Computed values

crystal & case & theory & remark & result \\
\hline
gas-phase dissociative ionization e⁻ + HfCpMe → HfCp⁺ + CH3 + 2 e⁻ & - & r2SCAN-D4//ωB97X-D3(BJ) & not checked against measurements; a ground state's spin is unsure & thermodynamic energy threshold E_thr at 0 K 8.90 eV \\
reaction AlH3(N(CH3)3)* → AlH3* + N(CH3)3* on Al/Ni-terminated NiAl(110) precovered with 22.4 Ni per nm² & A = 0.94 nm² & optB88-vdW//rev-vdW-DF2 & the same calculation in rev-vdW-DF2 missed its lab check on clean surfaces' barriers; the barrier may be far too high, as the path may not begin at the reactant's lowest pose; only an estimate, as no saddle converged; the clean surface's value is doubtful & TS energy shift, covered minus clean surface, gas-referenced -0.97 eV \\
amorphous HfO2 film surface carrying 6.7 fluorine atoms per nm² & reaction HfI* + F* + SiI4(g) → HfI2* + SiFI3(g) at a top Hf atom (originally bonded to 5 F and 1 O), cell area 1.19 nm² & r2SCAN+rVV10 & not checked against measurements; a state may be metastable; one patch of a glass that a learned potential made; the surface is metastable, as it has a lower form & ligand uptake energy (negative = exothermic) -0.13 eV \\
gaseous WOF4(NHMe2)⁺ & doublet, in loosely held pieces, cation of: (dimethylamine)tetrafluorooxotungsten & ωB97X-D3(BJ) & - & energy of zero-point vibrations 2.847 eV \\
NH2/NH-terminated amorphous Si3N4 (4.3 NH2/nm², 4.3 NH/nm²) & reaction [C6H5S]* + Mo(CO)6 → [C6H5S]Mo(CO)5* + CO at a full inhibitor layer of benzenethiol (bound by PhSH + NH2* → C6H5S* + NH3; 3.4 per nm²), surface cell area 1.16 nm², p = 10 Pa & transition-state theory on HSE06-D3(BJ)//r2SCAN+rVV10 & not checked against measurements; an unconfirmed saddle; its edge-sharing tetrahedra may be unusually reactive; one patch of a glass that a learned potential made; the separated products may be too high; the slab has a lower form; with estimated vibrations & base-10 logarithm of the per-site net rate in s⁻¹ at 150 °C, assuming no competing reactions -29.3; base-10 logarithm of the per-site net rate in s⁻¹ at 250 °C, assuming no competing reactions -23.7; base-10 logarithm of the per-site net rate in s⁻¹ at 350 °C, assuming no competing reactions -20.0 \\
an isolated pair of neutral F and Ca atoms & lowest electronic state found, the interaction energy over the bare nuclei's repulsion & scalar-relativistic r2SCAN & not checked against measurements & screening function at an interatomic distance of 1.5 Å -0.00157; screening function at an interatomic distance of 1.6 Å -0.00271 \\
Nb(110) with 3.3 Br per nm² on its terrace & etch step *NbBr3 + *Br → NbBr4(g) (the Nb is an adatom, and takes Br from the terrace), 1.23 nm² cell & RPBE//r2SCAN+rVV10 & not checked against measurements; a higher saddle may lie on the way; other bonds change too; the open-shell product is less sure & max_(i<j) (E_j − E_i) along the reaction path, including desorption 3.30 eV \\
SiCl* ⟶ Cl* + Si* dissociation on the Si-terminated (110) facet of Mo5Si3 & - & rev-vdW-DF2 & the saddle is mainly another motion than the bond's breaking & length of the breaking Si-Cl bond in the transition state 2.17 Å; magnitude of the imaginary vibrational wavenumber at the saddle point, slab kept rigid 37 cm-1; Bader charge on the adsorbate in the transition state (net) -0.14 e; E_ZPE(TS) − E_ZPE(IS) -0.02 eV \\